Simulation summary

1. non-crystalline InGaZnO<sub>4</sub> formed by cooling at 270 kelvin per picosecond, 24 Ga atoms, pristine, quenched model 4: r2SCAN (remark: not checked against measurements; a learned potential made the glass) initial-state Ga 1s core-electron binding energy (CEBE) relative to the mean of all Ga atoms, averaged across the 12 with bonds to 4 O 0.00 eV, initial-state Ga 1s core-electron binding energy (CEBE) relative to the mean of all Ga atoms, averaged across the 11 with bonds to 5 O 0.01 eV